Calculated properties

formula; system; theory; d_min(C_ads-Mo_surf) [Å]; d_min(O_ads-Mo_surf) [Å]; largest change in d(C–O) from the free to the adsorbed molecule [Å]; largest change in C-C bond length on adsorption [Å]
butanal adsorbed on Mo(110), with half a layer of O in threefold hollows (2×1); associative (non-dissociative) adsorption at 0.89 nm⁻²; r2SCAN+rVV10; 2.37; 2.06; 0.193; 0.012